Simulation summary

AM05 gives N substituting for S (site 6 of 6) in LiScS2 (P3m1) (1 in 18) (remark: doubtful: the moment doesn't fit the electron count, so bands are partly filled on this k-mesh) a calculated widest gap near the Fermi level of 0.222 eV and a calculated gap between filled and empty levels of 0.000 eV.
In the lab, Mg0.5Zn0.5O (alloy) shows a band gap of 4.5 eV (film). GGA-PBEsol predicts that Ag substituting for Zn in MgZnO2 (P3m1) (under +3% of biaxial strain in the (0001) plane, 1 in 9) has a calculated widest gap near the Fermi level of 0.848 eV and a calculated gap between filled and empty levels of 0.278 eV.